Simulation summary

Within DD-PBE0 on HSE06 geometries, the O_N–Al_B pair in hexagonal boron nitride (at the measured lattice, charge 0, spin 1/2, about Cs symmetry, nucleus: B with 3 N at 1.44 to 1.45 Å, 2.51 Å from the atom with the most spin, mean of 2 alike) is found to have a ¹¹B Fermi contact term A_iso of -1.05 MHz, an A_dip(¹¹B) (A∥ = A_iso + 2A_dip) of -0.76 MHz, a CQ(¹¹B) of 3.66 MHz and an integrated spin magnetization in the atom's Voronoi volume of 0.012 electrons.